First-principles data

* ordered W0.5Mo0.5SSe, nanosheet: HSE06@PBE ionization potential (IP) 5.61 eV
* GeSb2Se4, sheet: DFT-LDA (remark: doubtful) ionization potential (IP) 4.92 eV
* WSSe, sheet: HSE06@PBE ionization potential (IP) 5.53 eV
* Bi2Sb4Se6Te3, nanosheet: DFT (PBE) ionization potential (IP) 5.58 eV
* Cu2WS4, sheet, +4% biaxial strain in its plane: DFT (PBEsol) ionization potential (IP) 5.77 eV
* CdSiCl6, nanosheet: SCAN ionization potential (IP) 7.98 eV
* MoWS4, sheet, +3% biaxial strain in its plane: DFT (PBEsol) ionization potential (IP) 5.72 eV
* ordered W0.5Mo0.5O3, nanosheet, -2.4% uniaxial strain along a shortest lattice vector: PW91 (remark: doubtful) ionization potential (IP) 8.10 eV